Task: estimate the DFT-r2SCAN result for a tungsten dopant on a scandium site in Al4ScTa2 (I4/mmm) (1 in every 4 substituted).
Answer: cell parameter a 6.701 Å, cell parameter along the c axis 5.396 Å, mean dopant-site bond length (CN = 4) 2.753 Å and change in cell volume per atom -1.934 %

Q: What does DFT-r2SCAN give for an arsenic dopant on an oxygen site (2-fold site) in HgO6PdRh2 (Cmmm) (1 in every 18 substituted)?
A: The cell parameter a is 7.417 Å, the b lattice parameter is 10.50 Å, the cell parameter along the c axis is 3.084 Å, the mean dopant-site bond length (CN = 2) is 2.244 Å and the change in cell volume per atom is 4.208 %.